Compound, System, Functional, Remark, Result
amorphous indium gallium oxide with an atomic In:Ga ratio of 1:2, "O atom (bonded to 3 Ga; to 1 In and 2 Ga without the defect; 2.58 Å from the defect) at an O vacancy (charge +2; the missing O was bonded to 1 In and 2 Ga; nearest metals Ga at 2.1 Å, Ga at 2.4 Å, Ga at 2.8 Å, In at 3.2 Å and Ga at 3.4 Å)", DFT (r2SCAN), such values missed their lab check; a learned potential made the glass; includes a lasting rearrangement of the glass, quadrupole coupling C_Q of ¹⁷O 6.32 MHz; field-gradient asymmetry η 0.66
amorphous indium zinc oxide with an atomic In:Zn ratio of 1:1, "O atom (bonded to 1 In and 2 Zn; 3.85 Å from the defect) at an O vacancy with one H 3.6 Å away (charge -1; as H on metal; the missing O was bonded to 1 In and 3 Zn; the metals nearest to the vacant site are In at 2.0 Å, Zn at 2.1 Å, In at 2.4 Å, In at 2.6 Å and Zn at 3.1 Å)", HSE06 on r2SCAN geometries, "such values missed their lab check; a learned potential made the glass; it may ionize in a larger cell; metals trap two of the electrons, and in HSE06 such forms are almost never as stable as charge +1", quadrupole coupling C_Q of ¹⁷O 2.29 MHz